With DFT (LDA), we obtain for AlScZr2 (Pmm2) a mean atomic volume of 20 Å3/atom.
With PET-OMAD-S (machine-learned potential), we obtain for Ge6SiC (P3m1) (-0.75% biaxial strain in the (0001) plane) a mean atomic volume of 19 Å3/atom.